When trigonal Au6In3Pb in P-3m1 is calculated with r2SCAN+rVV10, the energy of formation is -0.1 eV/atom.
We ran r²SCAN on an interstitial hydrogen atom in orthorhombic Lu2Pt in Pnma and found that its binding energy of one added H atom is 0.48 eV, its volume that one added H atom takes up is 0.9 Å³ and its change of the cell's net moment with one H atom added is 0.00 μB.
When Cs2LiLuCl6 in Fm-3m is calculated with r²SCAN, the net moment is 0.0 μB/atom.
When trigonal cadmium (Cd) in P-3m1 is calculated with r2SCAN+rVV10, the energy above competing phases is 9 meV/atom.